rVV10 gives a neutral S-on-Se antisite in Pt2S2SeTe [P2/m] (24-atom cell, from the pure elements) a formation energy of -0.1 eV. optB86b-vdW predicts that a V_Sn⁰ center (site 6 of 7) in triclinic ordered Sn0.4375Ge0.5625 [P1, #1] (Sn-rich environment, 32 atoms per supercell) (remark: doubtful: it includes the strain energy of another functional's geometry) has a formation energy of 0.9 eV. WC predicts that a V_Sc⁰ center in rhombohedral Sc6NbO12 [R-3, #148] (38-atom host supercell, chemical potentials taken from the elemental phases) (remark: doubtful: it includes the strain energy of another functional's geometry) has a formation energy of 12.2 eV. DFT-PBEsol gives a neutral Ga vacancy (site 1 of 4) in Ga4Al2P5As [P3m1] (36-atom cell, from the pure elements) (remark: doubtful) a formation energy of 4.1 eV. r²SCAN+rVV10 predicts that a V_Ag⁰ center (next to 10 Ag and 2 Pd) in tetragonal PdAg8 [I4/mmm, #139] (Pd-rich environment, 27 atoms per supercell) has a formation energy of 1.1 eV. SevenNet-0 (machine-learned potential) gives a neutral Na vacancy (site 2 of 3) in Na3LuCl6 [R3] (30-atom cell, from the pure elements) a formation energy of 3.0 eV. r²SCAN+rVV10 predicts that a neutral O vacancy (next to 1 Ni and 2 Te) in NiTeO4 [Imma] (24-atom cell, from the pure elements) (remark: not the ground state; doubtful: it includes the strain energy of another functional's geometry) has a formation energy of 2.8 eV. DFT-r2SCAN gives a Si_i⁰ center in trigonal TiSi3O8 [P3, #143] (36-atom host supercell, chemical potentials taken from the elemental phases) a formation energy of 3.3 eV. DFT (LDA) gives a neutral In-on-Ga antisite in MgInGaTe4 [I-4] (35-atom cell, from the pure elements) (remark: doubtful: it includes the strain energy of another functional's geometry) a formation energy of -0.1 eV. r²SCAN+SOC gives a V_Pd⁰ center (site 2 of 5) in tetragonal Pd12AuSn3 [P4/mmm, #123] (32-atom host supercell, chemical potentials taken from the elemental phases) (remark: doubtful: it includes the strain energy of another functional's geometry) a formation energy of 1.2 eV. r²SCAN+D3(BJ)-ATM predicts that a F_i⁰ center in monoclinic ordered CsBr0.6I0.4 [C2/m, #12] (30-atom host supercell, chemical potentials taken from the elemental phases) (remark: doubtful: it includes the strain energy of another functional's geometry) has a formation energy of -1.0 eV. MACE-MPA-0 (machine-learned potential) predicts that a V_C⁰ center (site 1 of 4) in trigonal SnSi3C2Ge2 [P3m1, #156] (48-atom host supercell, chemical potentials taken from the elemental phases) has a formation energy of -0.2 eV. OFR2 gives a Ca_Zn⁰ center in trigonal SrCaZn2Si2 [P-3m1, #164] (24-atom host supercell, chemical potentials taken from the elemental phases) (remark: doubtful: it includes the strain energy of another functional's geometry) a formation energy of 1.8 eV. SOGGA gives a neutral Ga-on-As antisite (site 2 of 3) in Ga5AlAs6 [P31m] (36-atom cell, from the pure elements) (remark: doubtful: it includes the strain energy of another functional's geometry) a formation energy of 2.1 eV. BEEF-vdW predicts that a neutral Ag vacancy in AgCu2 [Fd-3m] (24-atom cell, Ag-rich) has a formation energy of 1.2 eV. DFT-PBEsol predicts that a P_i⁰ center in triclinic Ni12P5 [P-1, #2] (P-rich environment, 34 atoms per supercell) has a formation energy of 2.1 eV. DFT-r2SCAN predicts that a Nb_Pd⁰ center (site 1 of 5) in tetragonal NbPd14Al [P4/mmm, #123] (32-atom host supercell, chemical potentials taken from the elemental phases) has a formation energy of -2.2 eV. DFT-HSE06 gives a neutral O interstitial in AmCl3 [P63/m] (24-atom cell, from the pure elements) (remark: doubtful: it includes the strain energy of another functional's geometry) a formation energy of 2.7 eV. PET-OMat-S (machine-learned potential) predicts that a neutral Pt vacancy (site 1 of 4) in V2Pt9Au [P4/mmm] (24-atom cell, from the pure elements) has a formation energy of 0.9 eV. DFT-r2SCAN predicts that an O_i⁰ center in trigonal MgCdSTe [P3m1, #156] (36-atom host supercell, chemical potentials taken from the elemental phases) has a formation energy of -0.9 eV. DFT (LDA) predicts that a neutral Ag-on-Rb antisite in RbLiAg2Br4 [I222] (32-atom cell, from the pure elements) (remark: doubtful: it includes the strain energy of another functional's geometry) has a formation energy of 4.5 eV. r²SCAN+D3(BJ) predicts that a V_In⁰ center (site 6 of 7) in monoclinic In7P4As2Sb [Cm, #8] (42-atom host supercell, chemical potentials taken from the elemental phases) has a formation energy of 4.5 eV. DFT-PBEsol gives a V_Pd⁰ center (site 3 of 5) in tetragonal Pd12CuSn3 [P4/mmm, #123] (32-atom host supercell, chemical potentials taken from the elemental phases) a formation energy of 1.2 eV. DFT-r2SCAN gives a V_Te⁰ center (5-fold site) in orthorhombic BaCaZnTe3 [Cmcm, #63] (36-atom host supercell, chemical potentials taken from the elemental phases) a formation energy of 2.8 eV. DFT-HSE06 gives a S_i⁰ center in triclinic Ge7S3SeTe3 [P1, #1] (70-atom host supercell, chemical potentials taken from the elemental phases) (remark: doubtful: it includes the strain energy of another functional's geometry) a formation energy of 1.1 eV. DFT-PBEsol gives a neutral O interstitial in BaTlO6I [P312] (27-atom cell, from the pure elements) a formation energy of 1.3 eV. DFT-HSE06 gives a Cu_Sn⁰ center (next to 3 Au and 3 In) in trigonal AuCuIn2Sn4 [P3m1, #156] (32-atom host supercell, chemical potentials taken from the elemental phases) (remark: doubtful: it includes the strain energy of another functional's geometry) a formation energy of 0.2 eV. DFT-r2SCAN gives a neutral Te vacancy (next to 5 Pb and 1 Sr) in SrPb3Te4 [Cmmm] (32-atom cell, from the pure elements) a formation energy of 2.7 eV. DFT-r2SCAN gives a neutral Se vacancy in Cd4S3Se [P-4m2] (32-atom cell, from the pure elements) a formation energy of 3.1 eV. DFT-HSE06 gives a V_Cu⁰ center (next to 4 Ag and 7 Cu) in monoclinic Ag2Cu7 [C2/m, #12] (Ag-rich environment, 27 atoms per supercell) (remark: doubtful: it includes the strain energy of another functional's geometry) a formation energy of 0.7 eV. PET-OMAD-S (machine-learned potential) predicts that a Sb_Pd⁰ center (6-fold site) in hexagonal BaPd6Sb4 [P-6m2, #187] (33-atom host supercell, chemical potentials taken from the elemental phases) has a formation energy of 1.6 eV. r²SCAN+D3(BJ)-ATM gives a Se_i⁰ center in monoclinic Ag2SnSe3 [Cm, #8] (36-atom host supercell, chemical potentials taken from the elemental phases) a formation energy of 0.7 eV.